Calculated properties

crystal	system	theory	remark	activation energy of the forward reaction [eV]	reverse activation energy [eV]
near-interface Si dangling bond with three C neighbours in SiO2 on the polar 4H-SiC surfaces	0.8 Å into the 4H-SiC from interface 1, the Si face, (0001), of 4H-SiC against SiO2, total charge 0, reaction: Si• + HF → Si-F + H	HISS	one path at one site in one model; the released atom ends up bonded, not free; more than one step, with one saddle converged; not checked against measurements	1.38	3.29